DFT results

With r²SCAN, we obtain for a random alloy of V1.5Nb0.5B3 (Cmcm) a mean atomic volume of 8.7 Å³/atom.
With r2SCAN with HSE06 band edges, we obtain for the point defect V_Cl in monoclinic DyMoO4Cl (C2/m, #12) (remark: further charges may be stable) a free-to-bound emission linewidth at 300 K (hole capture in charge state 0) of 0.74 eV.